HfCuSi2 [P4/nmm] by r²SCAN -> ΔE_f -0.5 eV atom⁻¹
Sr2La2MgSn3O12 [P1], temperature: 300, mass of: Sn, mass: 47.9 by Boltzmann equation in r2SCAN, with Sn's mass set to 47.9 -> off-diagonal share of the phonon thermal conductivity at 300 K from r2SCAN Boltzmann transport with one atomic species assigned a different mass 14.51 %, 4-phonon to total scattering rate ratio τ_4ph⁻¹/τ_tot⁻¹ for heat-carrying modes with one element's mass rescaled (phonon BTE, r2SCAN, 300 K) 5.9 %, mean free path above which phonons carry half of the heat at 300 K (Boltzmann transport equation, r²SCAN, altered mass for one element) 68.9 nm, r2SCAN phonon thermal conductivity in the a direction at 300 K from Boltzmann transport theory with one element's mass artificially altered 3.90 W/m-K, b-direction κ_ph at 300 K from the Peierls–Boltzmann equation at the r²SCAN level, with one element assigned a different atomic mass 4.35 W/m-K, lattice thermal conductivity along the c axis at 300 K (BTE, r2SCAN, one element's mass modified) 4.29 W/m-K